Calculated properties

Mg6MnO8 (Fm-3m), (100) surface
functional: the study of adsorption in HSE06+D4 (starting from r2SCAN's structures)
adsorption energy E_ads of OH calculated using HSE06 with the D4 dispersion correction: -0.73 eV

monoclinic InV₃O₉ (C2/c, monoclinic), (100) facet, slab: large
functional: the study of adsorption in HSE06+D4 (starting from r2SCAN's structures)
adsorption energy E_ads of OH calculated using HSE06 with the D4 dispersion correction: 1.42 eV

G-type lanthanum disilicate, (102̄) facet
functional: the study of adsorption in HSE06+D4 (starting from r2SCAN's structures)
adsorption energy E_ads of OH calculated using HSE06 with the D4 dispersion correction: 2.25 eV

tetragonal Cu₃Ag₄ (I4/mmm, tetragonal), (001) facet
functional: the study of adsorption in HSE06+D4 (starting from r2SCAN's structures)
adsorption energy E_ads of OH calculated using HSE06 with the D4 dispersion correction: 0.40 eV
O adsorption energy (HSE06+D4): 2.08 eV
difference in adsorption energies (O minus OH) at the HSE06-D4 level: 1.67 eV

CaAu2Al3 (C2/m), (11-3) surface
functional: the study of adsorption in HSE06+D4 (starting from r2SCAN's structures)
adsorption energy E_ads of OH calculated using HSE06 with the D4 dispersion correction: -1.74 eV
Cl adsorption energy (HSE06+D4): -1.90 eV
difference in adsorption energies (Cl minus OH) at the HSE06-D4 level: -0.16 eV

hexagonal Ti₃GaC₂ (P6₃/mmc, hexagonal), (101̄0) facet
functional: the study of adsorption in HSE06+D4 (starting from r2SCAN's structures)
adsorption energy E_ads of OH calculated using HSE06 with the D4 dispersion correction: -1.501 eV

scheelite-type barium tungstate, (001) facet
functional: the study of adsorption in HSE06+D4 (starting from r2SCAN's structures)
adsorption energy E_ads of OH calculated using HSE06 with the D4 dispersion correction: 2.18 eV

monoclinic Ge₂VO₆ (C2/c, monoclinic), (110) facet
functional: the study of adsorption in HSE06+D4 (starting from r2SCAN's structures)
adsorption energy E_ads of OH calculated using HSE06 with the D4 dispersion correction: 0.06 eV

rhombohedral La₃YO₆ (R3̄, rhombohedral), (213̄4) facet
functional: the study of adsorption in HSE06+D4 (starting from r2SCAN's structures)
adsorption energy E_ads of OH calculated using HSE06 with the D4 dispersion correction: 1.25 eV

monoclinic Ca₂Ni₃O₈ (C2/m, monoclinic), (100) facet, slab: large
functional: the study of adsorption in HSE06+D4 (starting from r2SCAN's structures)
adsorption energy E_ads of OH calculated using HSE06 with the D4 dispersion correction: 1.26 eV

monoclinic PrMnO₄ (P2₁/c, monoclinic), (110) facet, slab: large
functional: the study of adsorption in HSE06+D4 (starting from r2SCAN's structures)
adsorption energy E_ads of OH calculated using HSE06 with the D4 dispersion correction: 2.041 eV

hexagonal lithium niobite (LiNbO₂) (P6₃/mmc, hexagonal), (0001) facet
functional: the study of adsorption in HSE06+D4 (starting from r2SCAN's structures)
remark: at this coverage
adsorption energy E_ads of OH calculated using HSE06 with the D4 dispersion correction: -0.302 eV

rhombohedral Ba₃Mn₂RuO₉ (R3m, rhombohedral), (112̄0) facet
functional: the study of adsorption in HSE06+D4 (starting from r2SCAN's structures)
adsorption energy E_ads of OH calculated using HSE06 with the D4 dispersion correction: -0.776 eV

tetragonal CaAu₄Cd₂ (I4/mmm, tetragonal), (110) facet
functional: the study of adsorption in HSE06+D4 (starting from r2SCAN's structures)
adsorption energy E_ads of OH calculated using HSE06 with the D4 dispersion correction: -0.19 eV
O adsorption energy (HSE06+D4): 1.34 eV
difference in adsorption energies (O minus OH) at the HSE06-D4 level: 1.52 eV

orthorhombic Nd₃FeO₆ (Cmc2₁, orthorhombic), (110) facet
functional: the study of adsorption in HSE06+D4 (starting from r2SCAN's structures)
adsorption energy E_ads of OH calculated using HSE06 with the D4 dispersion correction: 0.35 eV

orthorhombic Ta₅Ga₂Sn (Fmmm, orthorhombic), (111) facet
functional: the study of adsorption in HSE06+D4 (starting from r2SCAN's structures)
adsorption energy E_ads of OH calculated using HSE06 with the D4 dispersion correction: -2.004 eV